Q: What does r2SCAN with HSE06's shift give for a-Se66Ge21Te13 (remark: a learned potential made the glass)?
A: The optical constant n at 1550 nm is 2.631.

Task: estimate the r2SCAN with HSE06's shift result for amorphous Ga30S70 (remark: a learned potential made the glass).
Answer: optical constant n at 1550 nm 2.168

Task: estimate the r2SCAN with HSE06's shift result for a-Sb49S32Ge19 (remark: a learned potential made the glass).
Answer: optical constant n at 1550 nm 4.620

Task: estimate the r2SCAN with HSE06's shift result for a-Ge48Te32Se20 (remark: a learned potential made the glass).
Answer: optical constant n at 1550 nm 4.297

Q: What does r2SCAN with HSE06's shift give for a-Ge50S36Sb14 (remark: a learned potential made the glass)?
A: The optical constant n at 1550 nm is 3.993.

Task: estimate the r2SCAN with HSE06's shift result for a-Se73Ga22Ge5 (remark: a learned potential made the glass).
Answer: optical constant n at 1550 nm 2.629

Q: What does r2SCAN with HSE06's shift give for amorphous Ge5Te72Se23 (remark: a learned potential made the glass)?
A: The optical constant n at 1550 nm is 4.455.

Q: What does r2SCAN with HSE06's shift give for a-Te56S20As15Ge9 (remark: a learned potential made the glass)?
A: The optical constant n at 1550 nm is 3.868.

Q: What does r2SCAN with HSE06's shift give for a-As35Sb31Se21Te13 (remark: a learned potential made the glass)?
A: The optical constant n at 1550 nm is 4.556.

Q: What does r2SCAN with HSE06's shift give for a-As28Ge28Te23Se21 (remark: a learned potential made the glass)?
A: The optical constant n at 1550 nm is 3.662.

Task: estimate the r2SCAN with HSE06's shift result for a-Te78Ge14Ga8 (remark: a learned potential made the glass).
Answer: optical constant n at 1550 nm 4.331

Q: What does r2SCAN with HSE06's shift give for a-Se57Ge26S17 (remark: a learned potential made the glass)?
A: The optical constant n at 1550 nm is 2.408.